Calculated properties

Pb4O8SH2 (P-1) / r2SCAN+rVV10 / elastic constant (C44) 11.1 GPa / elastic constant (C55) 2.9 GPa / elastic constant (C66) 16.2 GPa / elastic constant (C14) 4.2 GPa / elastic constant (C15) -1.0 GPa / elastic constant (C16) -2.3 GPa
Zr4C2BiS (P-6m2) / DFT-r2SCAN / states at the Fermi level 0.31 per eV per atom
MgPd3O6 (Cmmm) / DFT-r2SCAN / electron mass (along c) 1.5 m_e / electron mass (along a) 1.6 m_e / electron mass (along b) 2.5 m_e
Bi5Sr8Cl (I-4) / r2SCAN+rVV10 / mean electron effective mass 0.16 m_e
GaSc2S (Cmcm) / DFT-r2SCAN / formation energy -1.42 eV/atom
Cu5Ge2S7 (C2) / DFT-r2SCAN (remark: metallic, and in good metals electrons carry most of the heat) / bulk over shear modulus 2.38 / longitudinal sound speed 5.42 km/s / transverse sound speed 2.81 km/s / mean sound speed 3.15 km/s / Debye temperature 357 K / minimum lattice thermal conductivity 0.89 W/(m K)
Bi2Ba3O (Pbam) / r2SCAN+rVV10 / mean electron effective mass 0.56 m_e
FeCu3BiY2Sr3O12 (Amm2) / r2SCAN+U / density 6.32 g/cm³
Sc4PdPt2Au (R-3m) / DFT-r2SCAN / volume 18.2 Å³/atom
Tl2Ca4O9C (Imm2) / DFT-r2SCAN / hole mass (along c) 1.1 m_e / hole mass (along a) 2.1 m_e / hole mass (along b) 17 m_e
Ga9Au2Sr3 (Immm) / DFT-r2SCAN / states at the Fermi level per eV per atom of its element (Sr 4d) 0.34 / states at the Fermi level per eV per atom of its element (Au 5d) 0.088 / states at the Fermi level per eV per atom of its element (Ga 4s) 0.069 / states at the Fermi level per eV per atom of its element (Ga 4p) 0.23
HfTi4Bi4 (I4/m) / DFT-r2SCAN / mean Bader basin volume (Hf) 19.4 Å³ / mean Bader basin volume (Ti) 13.7 Å³ / mean Bader basin volume (Bi) 36.3 Å³
Sn2NiMg (Cmcm) / DFT-r2SCAN / bulk modulus 78 GPa
C10H16CuIN4S2 (C2/c) / r2SCAN+rVV10 / calculated least direct gap with spin-orbit coupling 3.22 eV
SnMgRb2Se4 (I-42m) / r2SCAN+rVV10 shifted to the HSE06 gap / refractive index at 589 nm (across c) 2.31 / refractive index at 589 nm (along c) 2.49
RuUSb2 (P4/nmm) / DFT-r2SCAN / absorption of a small sphere in water (400 to 700 nm) 15 μm²/μm³ / absorption of a small sphere in water (700 to 1350 nm) 4.5 μm²/μm³